compound	space group	theory	ΔE_f [eV atom⁻¹]
ordered Hf2.5Zr0.5Cu5	I4mm	PBEsol	-0.13
SrCaGe	P4/nmm	MACE-MPA-0 (machine-learned potential)	-0.57